Computed values

crystal, space group, functional, result
BeAg2SnS4, I-42m, MS1, hole conductivity effective mass (directional harmonic mean) 0.385 m₀
Ti2ZnGa3, R-3m, PET-MAD-S 1.6 (machine-learned potential), C44 74.71 GPa; Poisson's ratio from the Hill-averaged bulk and shear moduli 0.214; polycrystalline longitudinal sound velocity 5.444 km/s; shear sound speed (polycrystalline) 3.284 km/s; Debye characteristic temperature from elastic data 437.1 K